Within DFT-HSE06, fluorite-type LuH2 in Fm-3m (+4.5% shear strain between [001] and [110]) is found to have a lowest zone-center optical phonon frequency (negative if imaginary) of 930.9 cm⁻¹.